Computed values

β-Si$_3$N$_4$(0001) slab with 6.0 NH$_2$ and 6.0 NH surface sites per nm², reaction Al-N-H* + SiH2I2 → Al-N-SiH2I* + HI (next cycle's ligand exchange; following N-H* + AlMe3 → N-AlMe2* + CH4 and then N-AlMe2* + NH3 → N-AlMe(NH2)* + CH4 and then N-AlMe(NH2)* + NH3 → N-Al(NH2)2* + CH4; the grafted Al is bonded to one N and two NH2 of the surface), periodic cell with a 1.50 nm² cross section
functional: HSE06-D3(BJ)//r2SCAN+rVV10
remark: r2SCAN+rVV10 missed its lab check on barriers; a barrierless path may exist; a higher saddle may lie on the way; the saddle covers only a later part of the step; the saddle covers only part of the step
transition-state energy relative to the adsorbed products: 0.57 eV

•Si≡O_3 centre near the Si(001)/SiO$_2$ interface (model 4), 3.3 Å into the amorphous SiO2 from interface 1, total charge 0, reaction: Si• + H2O → Si-OH + H
functional: RPBE
remark: one path at one site in one model; the bonds that change differ from those named; a higher saddle may be missing; only one step of a longer route, starting from an intermediate; not checked against measurements
reverse barrier: 0.50 eV

non-crystalline HfO$_2$ with an adsorbate-free surface, reaction Hf(NMe2)4 → Hf(NMe2)3* + NMe2* (dissociative adsorption), periodic cell with a 1.19 nm² cross section
functional: HSE06-D3(BJ)//r2SCAN+rVV10
remark: r2SCAN+rVV10 missed its lab check on barriers; a higher saddle may lie on the way; one patch of a glass that a learned potential made; the saddle covers only a later part of the step; the saddle covers only part of the step; the saddle may be that of another motion
reverse barrier: 0.17 eV

α-cristobalite SiO2(101) with 4.9 single silanols per nm², reaction O-SiH2(NHtBu)* + HCOOH → O-SiH2(O2CH)* + tBuNH2 (co-reactant's ligand exchange; following O-H* + SiH2(NHtBu)2 → O-SiH2(NHtBu)* + tBuNH2; the grafted Si is bonded to one O of the surface), 1.63 nm² cell
functional: r2SCAN+rVV10
remark: this method missed its lab check on barriers; a barrierless path may exist; a higher saddle may lie on the way; a lower path may exist; the by-product is still bonded; the saddle covers only a later part of the step; the saddle covers only part of the step
transition-state energy relative to the adsorbed products: 0.02 eV

SiO$_2$ on fully strained Si$_{0.5}$Ge$_{0.5}$(001) (a$_∥$ = a_Si), Si dangling bond (backed by two Si and one Ge, a model of the Pb1 centre) near the interface, 1.0 Å into the Si0.5Ge0.5 from interface 1, total charge 0, reaction: Si-H → H in one of that atom's back bonds
functional: HSE06
remark: one path at one site in one model; the end is hardly a minimum; this method missed its lab check
reverse barrier: 0.03 eV
ΔE$_{rxn}$: 1.89 eV

Si0.5Ge0.5(100)-(2×1), with one H on each dimer atom, etch step (*Si)Ge(OH)3 + H2O(g) → *SiH + Ge(OH)4(g) (H2O breaking the last Ge-Si back bond; once the site has reacted with 2 H2O), at the Ge that starts bonded to O at 1.78, O at 1.79, O at 1.80 and Si at 2.39 Å, whose 2.39 Å bond breaks, 1.22 nm² cell
functional: RPBE//r2SCAN+rVV10
remark: r2SCAN+rVV10 missed its lab check on barriers; a lower path may exist; may include the relief of strain in an etched pit; one random arrangement of the alloy
transition-state energy relative to the adsorbed products: 1.99 eV

Si dangling bond back-bonded to two C and one O near the SiO$_2$/3C-SiC(001) interface, 0.8 Å into the 3C-SiC from interface 1, total charge 0, reaction: Si• + H2 → Si-H + H
functional: HSE06
remark: one path at one site in one model; may include a change elsewhere in the stack; the products have a lower arrangement; this method missed its lab check
reverse barrier: 0.04 eV

dangling bond of O3≡Si• type near the SiO$_2$/Si$_{0.75}$Ge$_{0.25}$(001) interface (Si$_{0.75}$Ge$_{0.25}$ strained to Si), 3.6 Å into the amorphous SiO2 from interface 2, total charge 0, reaction: Si• + H2O → Si-OH + H
functional: HSE06
remark: one path at one site in one model; the bonds that change differ from those named; the released atom ends up bonded, not free; not checked against measurements
reverse barrier: 1.97 eV

N-vacancy defect near the interface between SiO$_2$ and GaN(1$\bar{1}$00), 6.2 Å into the GaN from interface 1, total charge +1, reaction: the N vacancy + H2 → 2 H on its cations
functional: HISS
remark: one path at one site in one model; not checked against measurements
reverse barrier: 2.15 eV

Cl-terminated rutile TiO$_2$(110) with terminal and bridging chlorine coverages of 2.6 and 2.6 nm⁻², respectively, etch step *TiCl + HF(g) → *TiCl-F + H (on 1 O) (HF splitting its H-F bond), lateral cell area of 1.15 nm²
functional: ωB97M-V//r2SCAN+rVV10
remark: not checked against measurements; a barrierless path may exist; a higher saddle may lie on the way; includes the strain of a crowded layer; other bonds change too; sensitive to the slab's thickness; the product isn't quite the equation's; the saddle covers only a later part of the step; the saddle covers only part of the step; the saddle may be that of another motion
reverse barrier: 0.60 eV